polar orthorhombic Hf0.5Zr0.5O2 (space group 29) with cation-site Ba at 3.12% and compensating O vacancies on 1.56% of the O sublattice, film orientation (111), -2% biaxial strain, single quasi-random Zr16Hf15BaO63 supercell, lowest unconstrained path located for switching 32 formula units | DFT-r2SCAN (remark: not checked against measurements) | polarization reversal barrier 29.1 meV per formula unit
Sc- and V-codoped o-ZrO2 (Pca2₁), Sc at 6.25% and V at 6.25% of the cation sublattice, zero stress, single Zr28Sc2V2O64 SQS, lowest-energy unconstrained switching path found, 32 f.u. reversed | HSE06 on r2SCAN+rVV10 geometries (remark: not checked against measurements) | polarization reversal barrier 4.8 meV per formula unit
O-doped wurtzite Al0.75Sc0.25N with O on 6.25% of anion sites and charge-compensating vacancies on 2.08% of cation sites, (0001) epitaxial film, biaxial strain of -2%, alloy modelled by one Al35Sc12N45O3 SQS, spatially uniform P reversal passing through hexagonal BN-like layers | DFT-r2SCAN (remark: not checked against measurements) | polarization reversal barrier 433.5 meV per formula unit | energy difference between the reversed and initial states at fixed dopant positions 11.0 meV per formula unit
polar orthorhombic (Pca21) HfO2 with Y on 6.25% of the cation sites and P on 6.25% of the cation sites, stress-free, one quasi-random Hf28Y2P2O64 cell, lowest unconstrained path found for polarization reversal in 32 formula units | DFT-PBEsol (remark: not checked against measurements; the path passes a structure below both polar states) | polarization reversal barrier 13.3 meV per formula unit